DFT results

VMn$_{2}$Co$_{3}$Ge$_{2}$P(122) surface (Amm2, No. 38); r²SCAN; surface energy 1.71 J/m²
Fe2IrAu5 (P4/mmm); PBEsol; phonon-limited resistivity at 300 K along the best direction 16.67 μΩ cm; size of the mean spin polarisation of a current that phonons alone scatter 0.00 %; largest spin polarisation along any direction of a current that phonons alone scatter 0.00 %